{"compound": "vacuum-separated HfO2 (-101) slab containing 8 cation layers and constructed from the monoclinic structure (space group P21/c)", "system": "after adsorption of 5 H2O per 35 Å² on each of the two surfaces", "method": "one-shot HSE06 on r²SCAN+rVV10 orbitals and geometries", "remark": "not checked against measurements; some molecules are loosely bound and turn easily; sensitive to the arrangement of H; the k-mesh can miss a band edge", "ionisation energy I measured to the upper of the slab's two vacuum levels [eV]": 6.84, "surface ionization potential on the side where the vacuum level lies lower [eV]": 6.73, "EEA on the high-vacuum-level side of the film [eV]": 1.03, "electron affinity of the surface with the lower vacuum level [eV]": 0.92, "computed bandgap (counting any surface states) [eV]": 5.8}